First-principles data

Task: estimate the rSCAN result for Sr4BaS5 (I4/mmm).
Answer: electron effective mass m* 0.45 m0

Task: estimate the DFT (r2SCAN) result for RhAl3 (Pm-3n).
Answer: V/N 14.5 Å^3/atom

Q: What does SevenNet-l3i5 (machine-learned potential) give for Y2Cu2GeSn (P-6m2)?
A: The VRH shear modulus G is 36.63 GPa, the Young's modulus (Voigt–Reuss–Hill average) is 95.11 GPa, the elastic constant C11 is 155.8 GPa, the elastic constant C12 is 71.53 GPa, the elastic constant C13 is 57.42 GPa and the elastic constant C33 is 77.92 GPa.

Q: What does r2SCAN+D3(BJ)+SOC give for PtRhB2 (I-4m2) (at 4.5 GPa)?
A: The V/N is 12.9 Å^3/atom.